PBEsol run on half-Heusler FeVSb, at 2 GPa finished: lowest optical phonon at the zone centre (negative if imaginary) = 228.2 cm⁻¹, mean lattice thermal conductivity at 300 K = 25.62 W/(m K), mean lattice thermal conductivity at 300 K with a single isotope of each element = 25.91 W/(m K); vs experiment: FeVSb (half-Heusler, F-43m) at ambient pressure: thermal conductivity 13 W/(m K) (298 K)
r2SCAN+rVV10 run on Cu2NbTi in P-6m2, No. 187 finished: density of states within about 0.2 eV of the Fermi level = 0.980 states/eV per atom
PBE run on AlInN2 in R-3m, No. 166, +2% biaxial strain in the (0001) plane finished: energy relative to the unstrained cell = 12.24 meV/atom, mean in-plane stress, positive in tension = 8.690 GPa
PBEsol run on WZrN in P4/nmm, No. 129 (remark: without LO-TO splitting) finished: top optical phonon = 454 cm-1
PBEsol run on tetragonal BaO2 in I4/mmm, No. 139 finished: shear modulus (Hill average) = 40.10 GPa, Young's modulus (Hill average) = 103.0 GPa, elastic constant C11 = 138.9 GPa, elastic constant C12 = 71.80 GPa, elastic constant C13 = 37.54 GPa
PBEsol run on delafossite ScCuO2 in R-3m, +1% biaxial strain in the (10-10) plane finished: lattice constant a = 3.195 Å, lattice constant c = 17.15 Å, density = 4.573 g/cm³, mean distance to the nearest neighbour = 1.901 Å, shortest distance from Cu to its first shell of neighbours = 1.831 Å, longest distance from Cu to its first shell of neighbours = 1.831 Å; vs experiment: unstrained ScCuO2 (delafossite, R-3m): a = 3.22, c = 17.099 Å
LDA run on BaZnSbF in P4/nmm, on the lattice of SrZnSbF finished: density of states within about 0.2 eV of the Fermi level = 0.067 states/eV per atom
WC run on Ca3Pb in Pm-3m (remark: doubtful) finished: density of states within about 0.4 eV of the Fermi level = 0.360 states/eV per atom
PBEsol run on CdTe, -1.5% uniaxial strain along [001] finished: hole mass (harmonic mean over directions) = 0.129 m_e, shear modulus (Hill average) = 14.01 GPa, Young's modulus (Hill average) = 37.86 GPa, energy relative to the unstrained cell = 0.583 meV/atom, uniaxial stress, positive in tension = -0.348 GPa; vs experiment: unstrained CdTe (F-43m): hole mass 0.63 m_e, shear modulus 14.2 GPa; unstrained CdTe (zincblende, F-43m): Young's modulus 37 GPa
PBEsol run on InB2P3 in I-4m2, No. 119 (remark: without LO-TO splitting) finished: top optical phonon = 689 cm-1
LDA run on CdBa3F8 in Pm-3m, No. 221 finished: bulk modulus = 82 GPa
PBEsol run on PbGeSeTe in R3m, No. 160 finished: bulk modulus = 44 GPa